DFT results

According to hybrid DFT (HSE06), Ba2 O6 Sn1 Zr1 (R-3, no. 148) (remark: doubtful) has a mixing energy relative to BaSnO3 and BaZrO3 in the R-3c structure of -23.27 meV atom⁻¹.